With DFT (LDA), we obtain for Pd6Au3In2Sb in Immm (remark: doubtful: it includes the strain energy of another functional's geometry) a formation energy per atom of -0.35 eV atom⁻¹.